Sr2EuSbO6 [P21/c] by hybrid DFT (HSE06) => calculated band gap 3.6 eV
monoclinic UFeGe [P21/m] by DFT (r2SCAN) => bulk modulus 96 GPa
La2GaN3 [C2/c, monoclinic] by DFT (r2SCAN) => calculated least direct gap 2.19 eV
zinc blende magnesium selenide by Boltzmann equation in the hybrid HSE06 => share of the lattice thermal conductivity that is tunnelling between modes at 300 K by the Boltzmann equation in HSE06 0.67 %, ratio of the best direction's lattice thermal conductivity to the worst's at 300 K by the Boltzmann equation in HSE06 1.00, lattice thermal conductivity in its worst direction at 300 K by the Boltzmann equation in HSE06 25.57 W/(m K), mean width of the phonons, as a share of their frequency, at 300 K by the Boltzmann equation in HSE06 0.78 %, mean lattice thermal conductivity in HSE06 at 300 K 25.6 W/(m K)